According to HISS, intermetallic Hf$_2$Zr$_2$RuRh$_3$ (space group P1, no. 1) (remark: doubtful: it includes the strain energy of another functional's geometry) has a total energy with respect to the Amm2 configuration with 40% unlike-atom pairs of 43.27 meV per atom.